First-principles data

Cs3CrO4F [I4/mcm], compare: mixture; PBE against the same mixture; energy in PBE above the mixture of its competing phases 1 meV per atom
Zr2Cu6P5 [I4/mmm]; r²SCAN; density 6.47 g/cm³; energy above competing phases 208 meV/atom; cohesive energy 4.39 eV/atom; states at Fermi level 0.24 per eV per atom
BaRuC2N2 [Cmcm]; a learned potential, which relaxed it where DFT didn't; volume, as a learned potential alone relaxes it 17.91 Å³ per atom; formation energy, as a learned potential alone relaxes it -0.092 eV per atom; energy above rivals, as a learned potential alone relaxes it 487 meV per atom
Li4Cr2TcO7 [P1]; r2SCAN+rVV10; magnetic moment 0.5 μB/atom